Sc3NiCu2 (No. 65) by mBEEF => D(E) averaged from about 0.2 eV below to about 0.2 eV above E_F 0.667 states/eV per atom
ordered Cs1.5Rb1.5Bi (No. 156) by PBEsol => D(E) averaged from about 0.2 eV below to about 0.2 eV above E_F 0.557 states/eV per atom, arithmetic mean of the Voigt and Reuss shear moduli 4.72 GPa, Hill-averaged Young's modulus 12.15 GPa, elastic constant C11 17.09 GPa, elastic constant C12 8.23 GPa, elastic constant C13 3.58 GPa
Pd6SnTe2(10-10) slab (No. 189), 12.9-Å-thick slab by LDA => D(E) averaged from about 0.2 eV below to about 0.2 eV above E_F 0.409 states/eV per atom
La4Pd2Sn5 (C2/m), (110) surface, 12.9 Å film by r2SCAN => D(E) averaged from about 0.2 eV below to about 0.2 eV above E_F 0.624 states/eV per atom